First-principles data

compound & symmetry & functional & remark & result \\
\hline
monoclinic thallium silver titanium telluride (TlAgTiTe3) & #11 & r2SCAN+rVV10 & - & computed least direct gap 0.27 eV; computed band gap with spin-orbit coupling 0.16 eV \\
monoclinic C36H38N4O2 & #5 & HSE06 hybrid DFT & - & computed least direct gap 3.44 eV; computed band gap with spin-orbit coupling 3.42 eV \\
monoclinic KUO(PO4) & #15 & HSE06 hybrid DFT & - & computed least direct gap 3.55 eV \\
C18H36B20Cu2 & P-1 & HSE06 hybrid DFT & - & computed least direct gap 4.40 eV; computed band gap with spin-orbit coupling 4.32 eV \\
triclinic silver lead neptunium bromide (Ag2PbNpBr8) & #2 & HSE06 hybrid DFT & - & computed least direct gap 1.81 eV \\
orthorhombic sodium silver cadmium chloride (Na2AgCdCl5) & #36 & HSE06 hybrid DFT & - & computed least direct gap 4.20 eV; computed band gap with spin-orbit coupling 3.97 eV \\
orthorhombic K2Hg(BrO3)2(NO3)2 & #58 & HSE06 hybrid DFT & - & computed least direct gap 4.21 eV; computed band gap with spin-orbit coupling 4.18 eV; computed least direct gap with spin-orbit coupling 4.18 eV \\
orthorhombic copper scandium oxide (Cu2Sc2O5) & #33 & HSE06 hybrid DFT & - & computed least direct gap 3.58 eV \\
tetragonal FeSn2Te2F2 & #115 & HSE06 hybrid DFT & - & computed least direct gap 1.41 eV \\
monoclinic Ba2SiTe4 & #11 & HSE06 hybrid DFT & - & computed least direct gap 1.83 eV; computed band gap with spin-orbit coupling 1.60 eV; computed least direct gap with spin-orbit coupling 1.65 eV \\
triclinic CuTaO3F & #2 & HSE06 hybrid DFT & - & computed least direct gap 4.32 eV; computed band gap with spin-orbit coupling 4.19 eV \\
monoclinic sodium bismuth tin chloride (Na2BiSnCl8) & #10 & HSE06 hybrid DFT & - & computed least direct gap 1.06 eV; computed band gap with spin-orbit coupling 1.02 eV \\
tetragonal rubidium indium iodide (Rb4InI5) & #79 & HSE06 hybrid DFT & - & computed least direct gap 3.51 eV; computed band gap with spin-orbit coupling 3.41 eV; computed least direct gap with spin-orbit coupling 3.41 eV \\
monoclinic KFe(SO4)F & #15 & r2SCAN+U & - & computed least direct gap 3.37 eV \\
C22H24O16Sm2 & P-1 & HSE06 hybrid DFT & 4f levels left out & computed least direct gap 4.65 eV \\
C26H48N2O4 & P-1 & HSE06 hybrid DFT & - & computed least direct gap 4.79 eV; computed band gap with spin-orbit coupling 4.77 eV \\
rhombohedral Mg2CdIO6 & #146 & r2SCAN meta-GGA & - & computed least direct gap 0.76 eV; computed band gap with spin-orbit coupling 0.43 eV \\
Sr5MnN5 & C2/m & HSE06 hybrid DFT & - & computed least direct gap 0.54 eV \\
Rb2PdBr2Cl2 & Pmm2 & HSE06 hybrid DFT & - & computed least direct gap 2.87 eV; computed band gap with spin-orbit coupling 2.75 eV \\
trigonal strontium cadmium arsenide (SrCd2As2) & #164 & HSE06 hybrid DFT & - & computed least direct gap 0.93 eV; computed band gap with spin-orbit coupling 0.83 eV \\
trigonal actinium scandium neptunium oxide (AcScNpO6) & #163 & HSE06 hybrid DFT & - & computed least direct gap 3.90 eV \\
monoclinic Ba4Te3Br2 & #12 & HSE06 hybrid DFT & - & computed least direct gap 3.08 eV; computed band gap with spin-orbit coupling 2.62 eV; computed least direct gap with spin-orbit coupling 2.86 eV \\
monoclinic K2IrBr2F4 & #12 & HSE06 hybrid DFT & - & computed least direct gap 1.81 eV \\
triclinic sodium thallium titanium chloride (NaTl2TiCl6) & #2 & HSE06 hybrid DFT & - & computed least direct gap 2.82 eV; computed band gap with spin-orbit coupling 2.62 eV \\